1. Mg2Ni2Ta2O9 (P-3c1): r2SCAN+U volume per atom 10.7 Å³ per atom
2. Hg2CdTe2S (Cmc21), holes: r2SCAN + SOC (remark: The undoped crystal's own electrons and holes change the coefficient by 10 μV/K or more up to 10¹⁸ per cm³ at 300 K, up to 10¹⁹ at 600 K and up to 10²⁰ at 900 K, and the second set's often at heavier doping and lower temperature too. Those values, of which some even have their sign reversed, hang on the gap, and on giving electrons and holes the same relaxation time. r2SCAN usually makes a gap too narrow. HSE06 gives these bands a gap of 0.47 eV) maximum S²σ/τ at room temperature 4.8 ×10¹⁰ W/(m K² s), maximum S²σ/τ at 600 K 13 ×10¹⁰ W/(m K² s), maximum S²σ/τ at 900 K 23 ×10¹⁰ W/(m K² s)
3. orthorhombic AgInSnS4 (silver indium tin sulfide) (Imma): r2SCAN + SOC (remark: The undoped crystal's own electrons and holes change the coefficient by 10 μV/K or more up to 10¹⁹ per cm³ at 900 K, and the second set's often at heavier doping and lower temperature too. Those values hang on the gap, and on giving electrons and holes the same relaxation time. r2SCAN usually makes a gap too narrow. HSE06 gives these bands a gap of 1.45 eV) intrinsic carrier conc. (T = 600 K) 9.1e+15 per cm³, intrinsic carrier conc. (T = 900 K) 4e+17 per cm³
4. orthorhombic Ni(O2)F (C2221): r2SCAN+U averaged Ni self-IFC 223 N/m, averaged O self-IFC 281 N/m, averaged F self-IFC 155 N/m
5. orthorhombic SrSnOTe (Pnma): r2SCAN + SOC thermopower S (undoped, T = 600 K) 44 μV K⁻¹, thermopower S (undoped, T = 900 K) 29 μV K⁻¹
6. Zn4MnTe5 (I-4): r2SCAN+rVV10 and PBEsol+U optical permittivity ε_opt 8.56, ε_ionic 2.41, refraction index 2.93, optical birefringence 0.001, normal-incidence reflectance below the band gap 0.241, αe 49.1 Å³ per formula unit
7. orthorhombic Pt2AlCrO8 (platinum aluminum chromium oxide) (Immm): DFT-r2SCAN one-dimensional r.m.s. amplitude of vibration of platinum atoms at 0 K 0.023 Å, one-dimensional r.m.s. amplitude of vibration of aluminum atoms at 0 K 0.043 Å, one-dimensional r.m.s. amplitude of vibration of chromium atoms at 0 K 0.035 Å, one-dimensional r.m.s. amplitude of vibration of oxygen atoms at 0 K 0.050 Å
8. Mg2NiCr3S8 (R-3m): DFT-r2SCAN rms vibrational amplitude of magnesium in the c direction at 298 K 0.093 Å, rms displacement of Mg perpendicular to c at 298 K 0.100 Å, rms vibrational amplitude of nickel in the c direction at 298 K 0.078 Å, rms displacement of Ni perpendicular to c at 298 K 0.081 Å, rms vibrational amplitude of chromium in the c direction at 298 K 0.081 Å, rms displacement of Cr perpendicular to c at 298 K 0.083 Å
9. orthorhombic CoPSe (Pbca): DFT-r2SCAN ΔHf -0.48 eV atom⁻¹
10. Y2Be2SiO7 (P-421m), at 600 K: DFT-r2SCAN third-order anharmonic force in classically sampled thermal configurations as a percent of the harmonic force 20, percentage contribution of four-phonon processes to the scattering of heat-carrying phonons 10, percent of lattice heat conduction due to interband phonon tunneling 22
11. D022 NbAl3 (I4/mmm), mobile electrons: r2SCAN + SOC (remark: The undoped crystal's own electrons and holes change the coefficient by 10 μV/K or more up to 10²⁰ per cm³ at 300 K, up to 10²⁰ at 600 K and up to 10²¹ at 900 K, and the second set's often at heavier doping and lower temperature too. Those values, of which some even have their sign reversed, hang on the overlap, and on giving electrons and holes the same relaxation time. HSE06 gives these bands no gap) thermopower S with 1e+18 carriers/cm³ at 600 K 14 μV K⁻¹, thermopower S with 1e+19 carriers/cm³ at 600 K 13 μV K⁻¹, thermopower S with 1e+20 carriers/cm³ at 600 K 10 μV K⁻¹, thermopower S with 1e+21 carriers/cm³ at 600 K -24 μV K⁻¹
12. 2-MnP4, mobile electrons: HSE06 + SOC thermopower S with 1e+18 carriers/cm³ at room temperature -504 μV K⁻¹, thermopower S with 1e+19 carriers/cm³ at room temperature -308 μV K⁻¹, thermopower S with 1e+20 carriers/cm³ at room temperature -133 μV K⁻¹, thermopower S with 1e+21 carriers/cm³ at room temperature -85 μV K⁻¹